Calculated properties

[PBEsol on r²SCAN+rVV10 geometries] free-standing (101)-oriented anatase TiO₂ film (I41/amd, 6 cation layers thick), 2×1 cell, bare, 2 Gd on Ti sites and 1 O vacancy per 39 Å² cell, dopants in the middle layers (remark: not checked against measurements): solution energy (taking up bixbyite Gd2O3 and giving off rutile TiO2) = 0.939 eV per Gd, magnitude of the doping-induced change in the vacuum-level step = 0.24 eV